DFT results

Task: estimate the DFT-PBEsol result for SnWO4 (space group P213).
Answer: density ρ 6.24 g/cc and energy above the convex hull of competing phases 48 meV per atom

Q: What does DFT-PBEsol give for K4Sc14S21 (space group C2/m, #12)?
A: The density ρ is 2.83 g/cc, the energy above the convex hull of competing phases is 24 meV per atom and the density of states at the Fermi energy is 0.27 per eV per atom.